compound & symmetry & functional & G_Hill [GPa] & modulus of elasticity (Hill average) [GPa] & single-crystal elastic constant C11 [GPa] & single-crystal elastic constant C12 [GPa] & single-crystal elastic constant C44 [GPa] & isotropic Poisson ratio (VRH) \\
\hline
W7Ir & Pm-3 & DFT (PBEsol) & 152.5 & 396.1 & 634.2 & 174.6 & 115.3 & 0.299 \\